Calculated properties

CH3–Si6–Br at +2% strain and an electron doping level of 2.5×10¹³ cm⁻² was studied in VASP (PBE, rigid bands), where its Stark shift of the gap equals -172 meV, its gate voltage equals 3.60 V and its capacitance-equivalent thickness equals 1.84 nm. Within our DFT code (LDA, charged gate), H|Si1Ge1|Br at −1.5% strain with 20×10¹² electrons per cm² is found to have a Stark shift of the gap of -74 meV and a capacitance-equivalent thickness of 1.60 nm. Within Quantum ESPRESSO (PBE, charged gate), electron-doped H/Ge4/CN (19×10¹² cm⁻²) at a strain of −1.5% is found to have a Stark shift of the gap of -58 meV and a capacitance-equivalent thickness of 1.63 nm. CN|Ge1Si1|H with 6×10¹² holes per cm² was studied in our DFT code (LDA, rigid bands), where its Stark shift of the gap equals 31 meV. Within VASP (PBE, rigid bands), a 2.1% tensile-strained H/Si2Ge1/H slab with a hole sheet density of 25×10¹² cm⁻² is found to have a Stark shift of the gap of -96 meV. CN|Si3Ge1|H at +1% strain with 12×10¹² holes per cm² was studied in VASP (PBE, rigid bands), where its Stark shift of the gap equals -133 meV and its capacitance-equivalent thickness equals 1.88 nm. Within Quantum ESPRESSO (PBE, charged gate), Br/Si2/Br under 2% tensile strain at an electron density of 2.5×10¹³ cm⁻² is found to have a Stark shift of the gap of -9 meV. H|Si2|H at +2.1% strain with 4×10¹² holes per cm² was studied in our DFT code (LDA, charged gate), where its Stark shift of the gap equals -5 meV and its capacitance-equivalent thickness equals 1.83 nm. F|Ge2|H at −2.5% strain with 15×10¹² electrons per cm² was studied in our DFT code (LDA, rigid bands), where its Stark shift of the gap equals 22 meV. Within our DFT code (LDA, rigid bands), Br|Si5|CCH at +2.1% strain with 4×10¹² holes per cm² is found to have a Stark shift of the gap of -26 meV, a gate voltage of -1.35 V and a capacitance-equivalent thickness of 1.71 nm. Within VASP (PBE, rigid bands), the Cl/Si3/H stack (strain −1%, 1.5e13 holes/cm²) is found to have a Stark shift of the gap of 20 meV. Cl|Si2Ge2|CN at +1% strain with 6×10¹² electrons per cm² was studied in our DFT code (LDA, rigid bands), where its Stark shift of the gap equals -123 meV. Within our DFT code (LDA, charged gate), the Cl–Si1Ge3–H slab (ε = +0.5%, ne = 4×10¹² cm⁻²) is found to have a Stark shift of the gap of -37 meV, a gate voltage of -0.308 V and a capacitance-equivalent thickness of 2.16 nm. Within VASP (PBE, rigid bands), Br|Ge3Si2|Br with 20×10¹² electrons per cm² is found to have a Stark shift of the gap of 146 meV and a capacitance-equivalent thickness of 1.48 nm. Within VASP (PBE, rigid bands), the H/Ge4Si1/H stack (strain −1%, 1.5e13 holes/cm²) is found to have a Stark shift of the gap of 26 meV, a gate voltage of -0.747 V and a capacitance-equivalent thickness of 1.79 nm. H|Si4|H at −2% strain with 9×10¹² electrons per cm² was studied in r²SCAN, where its Stark shift of the gap equals -31 meV and its capacitance-equivalent thickness equals 1.77 nm. Within Quantum ESPRESSO (PBE, charged gate), Cl|Si1Ge3Si1|NC at −2% strain with 24.5×10¹² holes per cm² is found to have a Stark shift of the gap of -30 meV. Br–Si3–H strained by +3% and hole-doped to 1.7×10¹³ cm⁻² was studied in r²SCAN, where its Stark shift of the gap equals 34 meV and its capacitance-equivalent thickness equals 1.40 nm. Within our DFT code (LDA, rigid bands), 2% tensile-strained H–Ge1Si2–CN with a 2D electron concentration of 2.5×10¹³ cm⁻² is found to have a Stark shift of the gap of 29 meV, a gate voltage of 2.38 V and a capacitance-equivalent thickness of 1.68 nm. Within r²SCAN, H/Si2/Cl charged with 16.5×10¹² holes per cm² under 1% tension is found to have a Stark shift of the gap of -31 meV, a gate voltage of -1.68 V and a capacitance-equivalent thickness of 1.73 nm. the Br/Si3/H stack (strain +1%, 1.65e13 holes/cm²) was studied in VASP (PBE, rigid bands), where its Stark shift of the gap equals 36 meV. H|Ge4|H with 16×10¹² electrons per cm² was studied in our DFT code (LDA, rigid bands), where its Stark shift of the gap equals -25 meV, its gate voltage equals 1.81 V and its capacitance-equivalent thickness equals 1.98 nm. Within VASP (PBE, rigid bands), Br|Si2Ge1|CH3 at +1% strain with 5×10¹² holes per cm² is found to have a Stark shift of the gap of -87 meV.